CmPt₂Sn (P6₃/mmc, hexagonal) was studied in r2SCAN, where its electrons per atom (filled shells, Sn 5s) equals 1.3, its band centre from the Fermi level (filled shells, Sn 5s) equals -8.17 eV, its electrons per atom (filled shells, Sn 5p) equals 2.7 and its band centre from the Fermi level (filled shells, Sn 5p) equals -3.66 eV.

Within r2SCAN, SrRh₃P₂ (C2/m, monoclinic) is found to have an electrons per atom (filled shells, Rh 4d) of 8.4, a band centre from the Fermi level (filled shells, Rh 4d) of -2.81 eV, an electrons per atom (filled shells, P 3p) of 3.6 and a band centre from the Fermi level (filled shells, P 3p) of -4.49 eV.

Within r2SCAN, DyNiGa₂ (Cmcm, orthorhombic) is found to have an electrons per atom (filled shells, Ga 4p) of 2.3 and a band centre from the Fermi level (filled shells, Ga 4p) of -2.94 eV.

Within r2SCAN, BaAuInSn₂ (I4mm, tetragonal) is found to have an electrons per atom (filled shells, Ba 5p) of 6.0, a band centre from the Fermi level (filled shells, Ba 5p) of -14.09 eV, an electrons per atom (filled shells, Au 5d) of 9.6, a band centre from the Fermi level (filled shells, Au 5d) of -4.99 eV, an electrons per atom (filled shells, In 5s) of 1.3 and a band centre from the Fermi level (filled shells, In 5s) of -5.60 eV.

K₃AcSb₂O₆ (P-3m1, trigonal) was studied in r2SCAN, where its electrons per atom (filled shells, Sb 5s) equals 1.3, its band centre from the valence band top (filled shells, Sb 5s) equals -6.09 eV, its electrons per atom (filled shells, Sb 5p) equals 1.8, its band centre from the valence band top (filled shells, Sb 5p) equals -2.74 eV, its electrons per atom (filled shells, O 2p) equals 5.0 and its band centre from the valence band top (filled shells, O 2p) equals -1.83 eV.

Within r2SCAN+rVV10, BaSn2Sb2 (I4/mmm) is found to have an electrons per atom (filled shells, Ba 5p) of 6.0, a band centre from the Fermi level (filled shells, Ba 5p) of -14.31 eV, an electrons per atom (filled shells, Sn 5s) of 1.6, a band centre from the Fermi level (filled shells, Sn 5s) of -7.36 eV, an electrons per atom (filled shells, Sn 5p) of 2.6 and a band centre from the Fermi level (filled shells, Sn 5p) of -3.56 eV.

C₁₄H₁₄O₂S (Pc, monoclinic) was studied in r2SCAN+rVV10, where its electrons per atom (filled shells, S 3p) equals 1.8 and its band centre from the valence band top (filled shells, S 3p) equals -6.70 eV.

RbK2SbBr8 (P-1) was studied in r2SCAN+rVV10, where its electrons per atom (filled shells, Rb 4p) equals 6.0, its band centre from the valence band top (filled shells, Rb 4p) equals -9.83 eV, its electrons per atom (filled shells, K 3p) equals 6.0, its band centre from the valence band top (filled shells, K 3p) equals -12.39 eV, its electrons per atom (filled shells, Sb 5s) equals 1.5 and its band centre from the valence band top (filled shells, Sb 5s) equals -9.83 eV.

Within r2SCAN, Li₈AuIn₂ (R-3m, rhombohedral) is found to have an electrons per atom (filled shells, Au 5d) of 9.9, a band centre from the Fermi level (filled shells, Au 5d) of -4.39 eV, an electrons per atom (filled shells, In 5s) of 1.4, a band centre from the Fermi level (filled shells, In 5s) of -5.40 eV, an electrons per atom (filled shells, In 5p) of 3.1 and a band centre from the Fermi level (filled shells, In 5p) of -1.51 eV.

Ca₂Pt₄GaSi₃ (P-4m2, tetragonal) was studied in r2SCAN, where its electrons per atom (filled shells, Pt 5d) equals 9.1, its band centre from the Fermi level (filled shells, Pt 5d) equals -4.22 eV, its electrons per atom (filled shells, Ga 4s) equals 1.3, its band centre from the Fermi level (filled shells, Ga 4s) equals -7.02 eV, its electrons per atom (filled shells, Ga 4p) equals 2.4 and its band centre from the Fermi level (filled shells, Ga 4p) equals -3.86 eV.

Within r2SCAN+rVV10, Y₂OTe₂ (C2/m, monoclinic) is found to have an electrons per atom (filled shells, Te 5p) of 4.6 and a band centre from the valence band top (filled shells, Te 5p) of -2.29 eV.

C₁₀H₁₀O₆ (P-1, triclinic) was studied in r2SCAN+rVV10, where its electrons per atom (filled shells, C 2p) equals 2.5, its band centre from the valence band top (filled shells, C 2p) equals -5.45 eV, its electrons per atom (filled shells, H 1s) equals 0.6, its band centre from the valence band top (filled shells, H 1s) equals -6.22 eV, its electrons per atom (filled shells, O 2p) equals 4.5 and its band centre from the valence band top (filled shells, O 2p) equals -4.88 eV.

YTiIr2Ga (I-4m2) was studied in r2SCAN, where its electrons per atom (filled shells, Ga 4s) equals 1.2, its band centre from the Fermi level (filled shells, Ga 4s) equals -7.34 eV, its electrons per atom (filled shells, Ga 4p) equals 2.4 and its band centre from the Fermi level (filled shells, Ga 4p) equals -3.58 eV.

Within r2SCAN, Y₄Au₅In (P4/mmm, tetragonal) is found to have an electrons per atom (filled shells, In 5p) of 2.2 and a band centre from the Fermi level (filled shells, In 5p) of -3.27 eV.

Sc₅Ni₄Ge₄Si₂ (Immm, orthorhombic) was studied in r2SCAN, where its electrons per atom (filled shells, Ge 4p) equals 3.2, its band centre from the Fermi level (filled shells, Ge 4p) equals -3.39 eV, its electrons per atom (filled shells, Si 3p) equals 3.2 and its band centre from the Fermi level (filled shells, Si 3p) equals -3.32 eV.

Within r2SCAN+rVV10, Rb3Cd2Br3Cl4 (Immm) is found to have an electrons per atom (filled shells, Cl 3p) of 5.7 and a band centre from the valence band top (filled shells, Cl 3p) of -1.43 eV.

La₂MoO₄(SeO₃)₂ (P-1, triclinic) was studied in r2SCAN, where its electrons per atom (filled shells, La 5d) equals 1.1, its band centre from the valence band top (filled shells, La 5d) equals -3.33 eV, its electrons per atom (filled shells, La 4f) equals 0.2, its band centre from the valence band top (filled shells, La 4f) equals -2.25 eV, its electrons per atom (filled shells, Mo 4d) equals 3.4 and its band centre from the valence band top (filled shells, Mo 4d) equals -4.20 eV.

Within r2SCAN, Mg₆Ga₅Sn (Cmmm, orthorhombic) is found to have an electrons per atom (filled shells, Sn 5p) of 3.3 and a band centre from the Fermi level (filled shells, Sn 5p) of -3.18 eV.

Within r2SCAN, Fe2CoB2 (Immm) is found to have an electrons per atom (filled shells, Fe 3d) of 6.7, a band centre from the Fermi level (filled shells, Fe 3d) of -3.15 eV, an electrons per atom (filled shells, Co 3d) of 7.8, a band centre from the Fermi level (filled shells, Co 3d) of -2.70 eV, an electrons per atom (filled shells, B 2p) of 2.8 and a band centre from the Fermi level (filled shells, B 2p) of -5.27 eV.

Cs₂As₂Te₅ (P-1, triclinic) was studied in r2SCAN+rVV10, where its electrons per atom (filled shells, Te 5s) equals 1.9, its band centre from the valence band top (filled shells, Te 5s) equals -10.67 eV, its electrons per atom (filled shells, Te 5p) equals 4.3 and its band centre from the valence band top (filled shells, Te 5p) equals -2.19 eV.

Within r2SCAN, Mg₃RuPd₂Ga₃ (P-62m, hexagonal) is found to have an electrons per atom (filled shells, Ga 4p) of 2.5 and a band centre from the Fermi level (filled shells, Ga 4p) of -3.11 eV.

Within r2SCAN, YOs4P12 (Im-3) is found to have an electrons per atom (filled shells, Y 4d) of 1.9, a band centre from the Fermi level (filled shells, Y 4d) of -3.79 eV, an electrons per atom (filled shells, Os 5d) of 7.2, a band centre from the Fermi level (filled shells, Os 5d) of -2.48 eV, an electrons per atom (filled shells, P 3p) of 3.4 and a band centre from the Fermi level (filled shells, P 3p) of -3.96 eV.

CsRbSb₂Se₄ (C2, monoclinic) was studied in r2SCAN+rVV10, where its electrons per atom (filled shells, Cs 5p) equals 6.0, its band centre from the valence band top (filled shells, Cs 5p) equals -7.82 eV, its electrons per atom (filled shells, Rb 4p) equals 6.0, its band centre from the valence band top (filled shells, Rb 4p) equals -10.66 eV, its electrons per atom (filled shells, Sb 5s) equals 1.8 and its band centre from the valence band top (filled shells, Sb 5s) equals -8.31 eV.

Within r2SCAN, ZrNbRu2Si2 (Pm) is found to have an electrons per atom (filled shells, Zr 4d) of 3.0, a band centre from the Fermi level (filled shells, Zr 4d) of -2.81 eV, an electrons per atom (filled shells, Nb 4d) of 4.2, a band centre from the Fermi level (filled shells, Nb 4d) of -2.82 eV, an electrons per atom (filled shells, Ru 4d) of 7.4 and a band centre from the Fermi level (filled shells, Ru 4d) of -2.83 eV.

RbB₃O₅ (P2₁2₁2₁, orthorhombic) was studied in r2SCAN, where its electrons per atom (filled shells, Rb 4p) equals 6.0, its band centre from the valence band top (filled shells, Rb 4p) equals -8.31 eV, its electrons per atom (filled shells, B 2p) equals 1.1, its band centre from the valence band top (filled shells, B 2p) equals -4.91 eV, its electrons per atom (filled shells, O 2p) equals 4.9 and its band centre from the valence band top (filled shells, O 2p) equals -2.83 eV.

Mo₆Ni₃IrN₂ (P2₁, monoclinic) was studied in r2SCAN, where its electrons per atom (filled shells, N 2p) equals 4.0 and its band centre from the Fermi level (filled shells, N 2p) equals -6.44 eV.

CsUO₂(NO₃)₃ (R-3c, rhombohedral) was studied in r2SCAN, where its electrons per atom (filled shells, Cs 5p) equals 6.0, its band centre from the valence band top (filled shells, Cs 5p) equals -4.82 eV, its electrons per atom (filled shells, U 6d) equals 1.7, its band centre from the valence band top (filled shells, U 6d) equals -3.07 eV, its electrons per atom (filled shells, U 5f) equals 2.6 and its band centre from the valence band top (filled shells, U 5f) equals -1.14 eV.

Tl2PuBr2Cl4 (C2/m) was studied in r2SCAN+U, where its electrons per atom (filled shells, Tl 6s) equals 2.0, its band centre from the valence band top (filled shells, Tl 6s) equals -2.96 eV, its electrons per atom (filled shells, Tl 6p) equals 0.6, its electrons per atom (filled shells, Pu 6d) equals 2.3, its electrons per atom (filled shells, Pu 5f) equals 4.9 and its band centre from the valence band top (filled shells, Pu 5f) equals -1.64 eV.

Within r2SCAN, CeNiZn₂ (Cmcm, orthorhombic) is found to have an electrons per atom (filled shells, Ce 5d) of 3.1, a band centre from the Fermi level (filled shells, Ce 5d) of -2.60 eV, an electrons per atom (filled shells, Ce 4f) of 1.2, a band centre from the Fermi level (filled shells, Ce 4f) of -0.64 eV, an electrons per atom (filled shells, Ni 3d) of 8.9 and a band centre from the Fermi level (filled shells, Ni 3d) of -2.21 eV.

Within r2SCAN+U, KCu₃P₃O₈F₆ (C2/c, monoclinic) is found to have an electrons per atom (filled shells, K 3p) of 6.0, a band centre from the valence band top (filled shells, K 3p) of -11.77 eV, an electrons per atom (filled shells, Cu 3d) of 9.1, a band centre from the valence band top (filled shells, Cu 3d) of -2.97 eV, an electrons per atom (filled shells, P 3p) of 1.0 and a band centre from the valence band top (filled shells, P 3p) of -5.69 eV.

Within r2SCAN, Rb₂BaPa₂O₇ (I4/mmm, tetragonal) is found to have an electrons per atom (filled shells, Rb 4p) of 5.9, a band centre from the valence band top (filled shells, Rb 4p) of -9.76 eV, an electrons per atom (filled shells, Ba 5p) of 5.9, a band centre from the valence band top (filled shells, Ba 5p) of -11.29 eV, an electrons per atom (filled shells, Pa 6d) of 1.7 and a band centre from the valence band top (filled shells, Pa 6d) of -2.91 eV.

KNF₅ (C2/m, monoclinic) was studied in r2SCAN+rVV10, where its electrons per atom (filled shells, K 3p) equals 6.0, its band centre from the valence band top (filled shells, K 3p) equals -9.30 eV, its electrons per atom (filled shells, N 2p) equals 2.2, its band centre from the valence band top (filled shells, N 2p) equals -5.83 eV, its electrons per atom (filled shells, F 2p) equals 5.1 and its band centre from the valence band top (filled shells, F 2p) equals -2.51 eV.